Calculated properties

gamma-NOTa, Pb atom occupying a Ta lattice site (next to 4 N and 2 O), 1 of 16 replaced by DFT (PBEsol) => substitution energy 8.3 eV
FeB-type zirconium monogermanide, Al atom occupying a Ge lattice site, 1 of 16 replaced by HSE06 hybrid DFT => substitution energy 0.4 eV